[r²SCAN+rVV10] Si(110), with one H on each top Si atom, after adsorbing 2.4 HCl per nm², 1.25 nm² cell (remark: a rebuilt layer, which a real surface needn't reach; this method missed its lab check on level shifts): modification-induced vacuum level shift, measured against the potential deep inside the slab = 0.33 eV
[RPBE//r²SCAN+rVV10] initially adsorbate-free monoclinic HfO2(001) (restructured, HF uptake of 8.5 molecules nm⁻²), lateral cell area of 1.05 nm² (remark: a rebuilt layer, which a real surface needn't reach): modification-induced vacuum level shift, measured against the potential deep inside the slab = -0.43 eV
[rev-vdW-DF2//r²SCAN+rVV10] SiO2(0001) α-quartz slab, initially clean with siloxane termination, following replacement of oxygen by chlorine (3.5 O nm⁻², 2 Cl for each), lateral cell area of 1.44 nm² (remark: a rebuilt layer, which a real surface needn't reach): modification-induced vacuum level shift, measured against the potential deep inside the slab = 0.21 eV
[RPBE//r²SCAN+rVV10] initially bare α-Al2O3(0001), after replacing 5.1 O per nm² by 2 F each, 1.37 nm² cell: modification-induced vacuum level shift, measured against the potential deep inside the slab = 1.70 eV